Simulation summary

gaseous Mo(CO)2(PH3) (name: dicarbonyl(phosphine)molybdenum) was studied in PBE0-D3(BJ)//ωB97X-D3(BJ) (remark: not checked against measurements; a ground state's spin is unsure), where its adiabatic IE equals 7.10 eV.

gaseous CH2C≡CH (name: propargyl radical) was studied in CCSD(T)//ωB97X-D3(BJ), where its adiabatic IE equals 8.66 eV and its adiabatic electron affinity Eea equals 0.90 eV.

Within r²SCAN-D4//ωB97X-D3(BJ), gaseous B(tBu)Cl2 (name: (tert-butyl)dichloroborane) is found to have an adiabatic IE of 9.26 eV.

gaseous SnF2(NH2) (name: amidodifluorotin) was studied in B2GP-PLYP-D3(BJ)//ωB97X-D3(BJ) (remark: not checked against measurements; a structure keeps a stray imaginary mode), where its adiabatic IE equals 8.81 eV.

Within ωB97M-V//ωB97X-D3(BJ), gaseous PHMe2 (name: dimethylphosphine) (remark: not checked against measurements) is found to have an adiabatic IE of 8.29 eV.

Within CCSD(T)//ωB97X-D3(BJ), gaseous ZrCl(OH)3 (name: chlorotrihydroxozirconium) (remark: not checked against measurements; a structure keeps a stray imaginary mode) is found to have an adiabatic IE of 10.59 eV.

gaseous CF2ICF2 was studied in ωB97M-V//ωB97X-D3(BJ) (remark: not checked against measurements), where its adiabatic IE equals 8.46 eV.

Within r²SCAN-D4//ωB97X-D3(BJ), gaseous CFBr3 (name: tribromofluoromethane) (remark: not checked against measurements) is found to have an adiabatic ionization potential with rearrangement of the cation of 10.04 eV, a vertical electron affinity (VEA) of 0.64 eV, an adiabatic electron affinity Eea of 1.68 eV and a vertical photodetachment energy of the anion of 2.88 eV.

gaseous TeH(NEtMe) (name: (ethylmethylamido)hydridotellurium) was studied in B2GP-PLYP-D3(BJ)//ωB97X-D3(BJ) (remark: not checked against measurements; the ion is at best metastable), where its adiabatic IE equals 7.33 eV.

Within ωB97M-V//ωB97X-D3(BJ), gaseous InMe2(py) (name: dimethyl(pyridine)indium) (remark: not checked against measurements) is found to have an adiabatic IE of 4.70 eV.

Within PBE0-D3(BJ)//ωB97X-D3(BJ), gaseous SnCl3(NEt2) (name: trichloro(diethylamido)tin) (remark: not checked against measurements; the ion is at best metastable) is found to have an adiabatic IE of 7.96 eV.

gaseous AlMe2F (name: fluorodimethylaluminium) was studied in r²SCAN-D4//ωB97X-D3(BJ), where its adiabatic IE equals 9.36 eV.

gaseous AcOnBu (name: butyl acetate) was studied in r²SCAN-D4//ωB97X-D3(BJ) (remark: not checked against measurements), where its adiabatic ionization potential with rearrangement of the cation equals 8.60 eV.

Within r²SCAN-D4//ωB97X-D3(BJ), gaseous SiHClI (name: chloroiodosilyl radical) is found to have an adiabatic IE of 7.68 eV.

Within PBE0-D3(BJ)//ωB97X-D3(BJ), gaseous WF5(NEt2) (name: (diethylamido)pentafluorotungsten) (remark: not checked against measurements; the ion is at best metastable) is found to have an adiabatic IE of 8.89 eV.

Within PBE0-D3(BJ)//ωB97X-D3(BJ), gaseous [AlI3]2 (name: aluminium triiodide dimer) (remark: not checked against measurements) is found to have an adiabatic ionization potential with rearrangement of the cation of 8.35 eV, a vertical electron affinity (VEA) of 0.91 eV, an adiabatic EA (anion rearranges during geometry optimization) of 2.31 eV and a VDE of the anion after isomerisation of 4.23 eV.

Within r²SCAN-D4//ωB97X-D3(BJ), gaseous InCl(OtBu) (name: (tert-butoxo)chloroindium) (remark: not checked against measurements; the ion is at best metastable) is found to have an adiabatic IE of 7.45 eV.

Within B2GP-PLYP-D3(BJ)//ωB97X-D3(BJ), gaseous CF3CH2CHF2 (name: 1,1,1,3,3-pentafluoropropane) (remark: the ion is at best metastable) is found to have an adiabatic IE of 12.06 eV.

gaseous GeH3I (name: iodogermane) was studied in ωB97M-V//ωB97X-D3(BJ) (remark: not checked against measurements), where its adiabatic IE equals 9.23 eV and its adiabatic electron affinity Eea equals 0.70 eV.

gaseous WO2H(OiPr) (name: hydrido(isopropoxo)dioxotungsten) was studied in B2GP-PLYP-D3(BJ)//ωB97X-D3(BJ) (remark: not checked against measurements), where its adiabatic IE equals 10.41 eV, its vertical electron affinity (VEA) equals 0.14 eV, its adiabatic electron affinity Eea equals 0.96 eV and its vertical photodetachment energy of the anion equals 1.87 eV.

Within B2GP-PLYP-D3(BJ)//ωB97X-D3(BJ), gaseous AlFBr (name: bromofluoroaluminium) is found to have an adiabatic IE of 8.01 eV.

gaseous IrI (name: iridium monoiodide) was studied in CCSD(T)//ωB97X-D3(BJ) (remark: not checked against measurements; includes a large, rough spin-orbit shift; the ion may have a lower form), where its adiabatic IE equals 8.49 eV.

Within PBE0-D3(BJ)//ωB97X-D3(BJ), gaseous GaH (name: gallium monohydride) (remark: not checked against measurements) is found to have an adiabatic IE of 8.36 eV and a vertical electron affinity (VEA) of 0.18 eV.

Within CCSD(T)//ωB97X-D3(BJ), gaseous SeF6 (name: selenium hexafluoride) (remark: not checked against measurements) is found to have an adiabatic ionization potential (cation consists of loosely bound fragments) of 14.43 eV, a vertical electron affinity (VEA) of 1.19 eV and a vertical photodetachment energy of the anion of 4.18 eV.

gaseous GaH2(NiPr2) (name: (diisopropylamido)dihydridogallium) was studied in r²SCAN-D4//ωB97X-D3(BJ) (remark: not checked against measurements), where its adiabatic IE equals 7.20 eV.

Within ωB97M-V//ωB97X-D3(BJ), gaseous ZrCl3 (name: zirconium trichloride) (remark: not checked against measurements) is found to have an adiabatic IE of 7.89 eV and a vertical electron affinity (VEA) of 1.31 eV.

Within B2GP-PLYP-D3(BJ)//ωB97X-D3(BJ), gaseous TiFCl3 (name: trichlorofluorotitanium) (remark: not checked against measurements) is found to have an adiabatic IE of 11.44 eV, a vertical electron affinity (VEA) of 1.90 eV, an adiabatic electron affinity Eea of 2.55 eV and a vertical photodetachment energy of the anion of 3.02 eV.

Within ωB97M-V//ωB97X-D3(BJ), gaseous HOPHO2 (remark: not checked against measurements) is found to have an adiabatic ionization potential with rearrangement of the cation of 7.04 eV.

Within ωB97M-V//ωB97X-D3(BJ), gaseous CF3C(O)OC(O)CF2 (remark: not checked against measurements) is found to have an adiabatic ionization potential with rearrangement of the cation of 8.05 eV.

gaseous H3PO3 (name: phosphonic acid) was studied in B2GP-PLYP-D3(BJ)//ωB97X-D3(BJ) (remark: not checked against measurements), where its adiabatic IE equals 10.69 eV.

Within r²SCAN-D4//ωB97X-D3(BJ), gaseous Si3Cl8 (name: octachlorotrisilane) is found to have an adiabatic IE of 9.05 eV.

Within r²SCAN-D4//ωB97X-D3(BJ), gaseous ZnFBr (name: bromofluorozinc) (remark: not checked against measurements) is found to have an adiabatic IE of 11.10 eV, a vertical electron affinity (VEA) of 0.44 eV, an adiabatic electron affinity Eea of 1.18 eV and a vertical photodetachment energy of the anion of 2.41 eV.